With LDA+SOC, we obtain for Ba2OTe (space group P4/nmm) (+4.5% shear strain between [001] and [100]) a theoretical smallest direct gap of 1.422 eV. In the lab, unstrained Ba2OTe (P4/nmm) shows an optical gap of 3.0 eV (approximate value).

Calculations on MnCo₃Ga₄ (space group P4/mmm, #123) with PBEsol+SOC yield a theoretical band gap of 0.00 eV.